DFT results

compound	space group	theory	result	measured
thallium thorium chloride (Tl$_2$ThCl$_6$)	C2/c	HSE06 with spin-orbit coupling	band gap with spin-orbit coupling in HSE06 4.66 eV; spin splitting at the valence edge in HSE06 0.000 meV; Rashba coefficient of the valence edge in HSE06 0.00 eV Å; spin splitting at the conduction edge in HSE06 0.000 meV; Rashba coefficient of the conduction edge in HSE06 0.00 eV Å; valley splitting of the valence edge in HSE06 0.000 meV	-
bismuth gold bromide (BiAu$_3$Br$_6$)	R$\bar{3}$	HSE06 with spin-orbit coupling	band gap with spin-orbit coupling in HSE06 2.14 eV; spin splitting at the valence edge in HSE06 0.000 meV; Rashba coefficient of the valence edge in HSE06 0.00 eV Å; spin splitting at the conduction edge in HSE06 0.000 meV; Rashba coefficient of the conduction edge in HSE06 0.00 eV Å; valley splitting of the valence edge in HSE06 0.000 meV	-
half-Heusler LiMgBi	-	HSE06 with spin-orbit coupling	band gap with spin-orbit coupling in HSE06 0.53 eV; split-off energy of the valence edge in HSE06 2.276 eV; spin splitting at the valence edge in HSE06 0.000 meV; spin splitting at the conduction edge in HSE06 0.000 meV; Rashba coefficient of the conduction edge in HSE06 0.00 eV Å; valley splitting of the valence edge in HSE06 0.000 meV	band gap 0.4 eV (antifluorite type)
silver bismuth telluride (AgBiTe$_2$)	R$\bar{3}$m	HSE06 with spin-orbit coupling	band gap with spin-orbit coupling in HSE06 0.15 eV; spin splitting at the valence edge in HSE06 0.000 meV; Rashba coefficient of the valence edge in HSE06 0.00 eV Å; spin splitting at the conduction edge in HSE06 0.000 meV; Rashba coefficient of the conduction edge in HSE06 0.00 eV Å; valley splitting of the valence edge in HSE06 0.000 meV	AgBiTe2 (rocksalt (B1), Fm-3m): band gap 0.3 eV
thallium calcium bromide (TlCaBr$_3$)	Pnma	HSE06 with spin-orbit coupling	band gap with spin-orbit coupling in HSE06 4.50 eV; spin splitting at the valence edge in HSE06 0.000 meV; Rashba coefficient of the valence edge in HSE06 0.00 eV Å; spin splitting at the conduction edge in HSE06 0.000 meV; Rashba coefficient of the conduction edge in HSE06 0.00 eV Å; valley splitting of the valence edge in HSE06 0.000 meV	-
platinum bromide (PtBr$_4$)	I4$_1$/a	HSE06 with spin-orbit coupling	band gap with spin-orbit coupling in HSE06 2.05 eV; spin splitting at the valence edge in HSE06 0.000 meV; Rashba coefficient of the valence edge in HSE06 0.00 eV Å; spin splitting at the conduction edge in HSE06 0.000 meV; Rashba coefficient of the conduction edge in HSE06 0.00 eV Å; valley splitting of the valence edge in HSE06 0.000 meV	-
ZnBe2O3	Cmc21	HSE06 with spin-orbit coupling	band gap with spin-orbit coupling in HSE06 5.81 eV; spin splitting at the valence edge in HSE06 2 meV; spin splitting at the conduction edge in HSE06 0.000 meV; Rashba coefficient of the conduction edge in HSE06 0.00 eV Å; valley splitting of the valence edge in HSE06 2 meV; excess of the least direct gap over the band gap with spin-orbit coupling in HSE06 0.02 eV	-
rubidium sodium gold sulfide (RbNa$_2$AuS$_2$)	C2/c	HSE06 with spin-orbit coupling	band gap with spin-orbit coupling in HSE06 3.48 eV; spin splitting at the valence edge in HSE06 0.000 meV; Rashba coefficient of the valence edge in HSE06 0.00 eV Å; spin splitting at the conduction edge in HSE06 0.000 meV; Rashba coefficient of the conduction edge in HSE06 0.00 eV Å; valley splitting of the valence edge in HSE06 0.000 meV	-
ThTe$_2$Se	P2$_1$/m	HSE06 with spin-orbit coupling	band gap with spin-orbit coupling in HSE06 0.82 eV; spin splitting at the valence edge in HSE06 0.000 meV; Rashba coefficient of the valence edge in HSE06 0.00 eV Å; spin splitting at the conduction edge in HSE06 0.000 meV; Rashba coefficient of the conduction edge in HSE06 0.00 eV Å; valley splitting of the valence edge in HSE06 0.000 meV	-
Cs-Bi compound Cs$_3$Bi	Fm$\bar{3}$m	HSE06 with spin-orbit coupling	band gap with spin-orbit coupling in HSE06 0.53 eV; spin splitting at the valence edge in HSE06 0.000 meV; Rashba coefficient of the valence edge in HSE06 0.00 eV Å; spin splitting at the conduction edge in HSE06 0.000 meV; Rashba coefficient of the conduction edge in HSE06 0.00 eV Å; valley splitting of the valence edge in HSE06 0.000 meV	band gap 0.55 eV (β)
defect chalcopyrite CdIn2Te4	I-4	HSE06 with spin-orbit coupling	band gap with spin-orbit coupling in HSE06 1.47 eV; split-off energy of the valence edge in HSE06 0.919 eV; spin splitting at the valence edge in HSE06 1 meV; Rashba coefficient of the valence edge in HSE06 0.19 eV Å; spin splitting at the conduction edge in HSE06 1 meV; Rashba coefficient of the conduction edge in HSE06 0.21 eV Å	band gap 1.15 eV (293 K, indirect, unpolarized, optical absorption)
K-Ca-Tl compound KCa$_2$Tl	Fm$\bar{3}$m	HSE06 with spin-orbit coupling	band gap with spin-orbit coupling in HSE06 0.26 eV; split-off energy of the valence edge in HSE06 0.729 eV; spin splitting at the valence edge in HSE06 0.000 meV; Rashba coefficient of the valence edge in HSE06 0.00 eV Å; spin splitting at the conduction edge in HSE06 0.000 meV; Rashba coefficient of the conduction edge in HSE06 0.00 eV Å	-
AlSb	F-43m	HSE06 with spin-orbit coupling	band gap with spin-orbit coupling in HSE06 1.54 eV; split-off energy of the valence edge in HSE06 0.722 eV; spin splitting at the valence edge in HSE06 0.000 meV; spin splitting at the conduction edge in HSE06 1 meV; valley splitting of the valence edge in HSE06 0.000 meV; excess of the least direct gap over the band gap with spin-orbit coupling in HSE06 0.56 eV	band gap 1.6 eV (300 K)